Computed values

compound	case	theory	remark	result
dicobalt hexacarbonyl tert-butylacetylene adsorbed on bare In0.5Ga0.5As(110)	intact molecule, surface coverage 0.51 nm^-2	r2SCAN+rVV10	the alloy is an ordered stand-in	shortest bond length between an O atom of the adsorbate and an In atom of the surface 2.66 Å; maximum change in Co–C bond length upon adsorption -0.020 Å
AlMe2(OiPr) adsorbed on fluorinated bixbyite In2O3(111), with 3.4 bridging F per nm²	coverage 0.56 per nm², intact	r2SCAN+rVV10	at best metastable, as a reacted form is lower in r2SCAN+rVV10	shortest bond length between an O atom of the adsorbate and an In atom of the surface 2.15 Å; shortest bond length between an Al atom of the adsorbate and an O atom of the surface 1.86 Å; maximum change in Al–O bond length upon adsorption 0.134 Å; maximum change in Al–C bond length upon adsorption 0.023 Å; maximum change in C–O bond length upon adsorption 0.018 Å